compound	space group	case	functional	E_m (I_i, lowest-barrier path) [eV]
VSb2I2	P-3m1	ion: I, by: interstitial, directions: 1	r2SCAN+rVV10 (on a learned potential's structures, which DFT didn't relax again where its forces were small, with any size correction from that potential's own relaxations)	0.47